Simulation summary

Compound & System & Functional & Remark & ¹⁷O quadrupolar coupling constant C_Q [MHz] \\
\hline
amorphous InGaZnO4 (cooled at 270 K/ps) & O atom (bonded to 3 In and 1 Ga; 2.62 Å from the defect) at an O vacancy holding one H (charge +1; as H on metal; the missing O was bonded to 2 In and 2 Zn; nearest metals In at 1.9 Å, In at 2.4 Å, Zn at 2.8 Å, Zn at 2.8 Å and Zn at 3.0 Å) & HSE06 on r²SCAN geometries & such values missed their lab check; a learned potential made the glass; the sign means little, as η is near 1 & -2.58 \\